DFT results

At the r2SCAN meta-GGA level, Ni5ZnGe3 (P63/mcm) shows a formation energy of -0.18 eV per atom. At the r2SCAN meta-GGA level, the (102) surface of Y2MgGeO6 (P21/c) shows an ionization potential (semilocal DFT) of 7.14 eV and an electron affinity Eea calculated with a semilocal XC functional of 1.43 eV. According to r2SCAN+U, Rh2Mo3O12 (Pbcn) has a K0 of 42 GPa. At the r2SCAN meta-GGA level, InGaAsP (R3m) shows a volume per atom of 24.2 Å³ per atom. At the r2SCAN+rVV10 level, KHf6N8 (P-3m1) shows an area-weighted mean surface energy from the Wulff construction of 0.93 J m-2, a surface area fraction of the dominant form on the equilibrium crystal shape of 63 %, an equilibrium crystal shape (ECS) flatness of 3.88, a degree of elongation of the equilibrium particle shape of 1, a sphericity of the Wulff shape of 0.68 and a 5 nm particle formation energy of -1.633 eV per atom. At the rev-vdW-DF2 level, a Cu2Sc5Te8(0001) slab (R-3m) shows an E_vac − EF of 5.72 eV. At the r2SCAN meta-GGA level, Al3O3N (R-3m) shows a volume per atom of 9.1 Å³ per atom. At the r2SCAN+rVV10 level, a Cd6GeTe8(1 0 1) slab (Imm2) shows an E_surf of 0.33 J m-2.